DFT results

r2SCAN predicts that neutral V$_\text{N}$ in N$_{4}$WZn$_{3}$ in Pmn2$_{1}$ (N-rich) has a formation enthalpy of 3.35 eV. r2SCAN predicts that CaCuGe2 in Cmcm has a crystal density of 5.42 g cm⁻³, an E$_{compound}$ − E$_{competing}$ phases of 21 meV atom⁻¹, a cohesive energy of 3.88 eV per atom and a density of states at the Fermi level of 0.27 per eV per atom. r2SCAN+rVV10 gives La$_{4}$STe$_{3}$ in R$\bar{3}$m an incompressibility of 65 GPa. G0W0 from r2SCAN (with r2SCAN's spin-orbit coupling added) gives AgGaMg$_{2}$Te$_{4}$ in I$\bar{4}$2m a minimum vertical band gap from one-shot GW with spin-orbit coupling of 2.37 eV and a computed E$_{g}$,dir − E$_{g}$ (G0W0+SOC) of 0.00 eV. r2SCAN+rVV10 gives ZrBi in Fm-3m a magnetic moment of 0.00 μB/atom. PBEsol gives the (001) surface of Ni$_{3}$W in Pmmn (no spin) a work function φ of 4.97 eV. the study of a defect (r2SCAN+rVV10, against HSE06's band edges) predicts that interstitial Li in Hg4BeSe5 in I-4 has a ΔE$_{f}$ of the defect at midgap under optimal growth conditions for its formation of -0.01 eV and a ΔE$_{f}$ of the interstitial (E$_{F}$ at mid-gap, μ of the pure element) of -1.89 eV. r2SCAN gives CoMo$_{2}$ in I4/mcm a magnetic moment of 0.00 μB/atom. HSE06 predicts that BaTe$_{3}$Zr in Pnma has a computed smallest direct gap of 0.34 eV. r2SCAN gives Cs$_{2}$K$_{4}$O$_{5}$Zn$_{2}$ in P4$_{2}$/mnm an enthalpy of formation of -1.43 eV per atom. r2SCAN gives interstitial Ne in NbP in I41md a binding energy for single-Ne insertion of -6.07 eV, a lattice volume expansion due to a single neon interstitial of 13.2 Å³ and a change in total magnetic moment of the cell on adding one Ne atom of 0.00 μ_B. r2SCAN+rVV10 predicts that NiAsS3 in C2/m has an exfoliation energy of 19.5 meV/Å^2 and an exfoliation energy excluding the vdW contribution of 4.15 meV/Å^2.